| compound | symmetry | case | method | remark | result |
|---|---|---|---|---|---|
| gas-phase reaction AlH2(OEt) → AlH3 + MeCHO | - | - | ωB97M-V//PBE0-D3(BJ) | not checked against measurements; the saddle lies below the separated products | Δ‡H at 298 K (one step) 147.9 kJ mol⁻¹; Gibbs free energy of activation at 298 K and 1 bar (one step) 150 kJ mol⁻¹; Gibbs free energy of activation at 500 K and 1 bar (one step) 150 kJ mol⁻¹; Gibbs free energy of activation at 700 K and 1 bar (one step) 150 kJ mol⁻¹ |
| an isolated pair of neutral Ar and Br atoms | - | lowest electronic state found, head-on collision, by centre-of-mass energy | scalar-relativistic r²SCAN | not checked against measurements | internuclear separation at closest approach for E = 1 eV 2.299 Å; internuclear separation at closest approach for E = 3 eV 2.021 Å; internuclear separation at closest approach for E = 10 eV 1.683 Å; internuclear separation at closest approach for E = 30 eV 1.361 Å; internuclear separation at closest approach for E = 100 eV 1.054 Å; internuclear separation at closest approach for E = 300 eV 0.779 Å |
| clean NiAl(110) slab | - | surface Al atom (bonded to 6 Ni and 4 Al, and to Br of the adsorbate; 0.1 Å below the adsorbate-free surface's top heavy atom; one of 2 alike) beside reacted Br2 (split into 2 × Br (on Al and Ni)), coverage 1.08 per nm² | RPBE ΔSCF on r²SCAN+rVV10 geometries | its lab check passed, but had no case like this; its calibration, in a metal, may not carry over; other products may be lower | Al 2p3/2 binding energy (referenced to the Fermi level, calibrated to one measured line) 72.82 eV |
| InAuLi$_2$ | F$\bar{4}$3m, No. 216 | r2SCAN structure | r²SCAN + spin-orbit coupling | - | ballistic conductance per unit area across the (001) plane 0.750 ×10¹⁵ S/m²; ballistic conductance per unit area across the (110) plane 0.737 ×10¹⁵ S/m²; ballistic conductance per unit area across the (111) plane 0.755 ×10¹⁵ S/m² |
| reaction Ir(C2H4)2(Cp)* → Ir(C2H4)(Cp)* + C2H4* on Ir(111) | - | - | r²SCAN+rVV10//rev-vdW-DF2 | the same calculation in rev-vdW-DF2 missed its lab check; only an estimate, as no saddle converged | activation energy from the adsorbed reactant 1.30 eV; transition-state level on the energy profile, with the gas-phase reactant as zero -0.09 eV |
| polar orthorhombic (Pca21) Hf0.5Zr0.5O2 with Nd on 12.5% of the cation sites and compensating vacancies on 3.12% of the O sites | - | stress-free, one quasi-random Hf14Zr14Nd4O62 cell | r²SCAN+rVV10 | - | average clamped static dielectric constant 24.6; static k value along the long a-axis at fixed strain 21.2; static dielectric constant along b at fixed strain 24.9; ε$_{33}$^S (static, polar axis c) 27.6 |
| interstitial hydrogen in amorphous InGaZnO$_4$ quenched at 3 K/ps | - | charge +1, as a hydroxyl whose O is bonded to Zn at 1.94 Å, In at 2.11 Å, with the next O 1.7 Å from H | r²SCAN | a learned potential made the glass; this method's wavenumbers just missed their lab check | calculated harmonic O-H stretch frequency 3201 cm-1; length of the O–H bond 0.990 Å; Bader charge on H 0.63 e |
| aqueous conversion of [Ge(C2H3O2)(C2H4O2)(OH)3] (trigonal bipyramidal, singlet, ligand bound by 2 carboxyl O, protonated at carboxyl O) to [Ge(C2H3O2)2(OH)2] (octahedral, singlet, ligand bound by 4 carboxyl O) | - | balanced by liquid water; ligand, in any protonation state: acetate | PBE0-D3(BJ)/SMD//B3LYP-D4 with no outer waters | not checked against measurements | standard Gibbs energy difference (products − reactants) at 25 °C 12.9 kJ mol⁻¹ |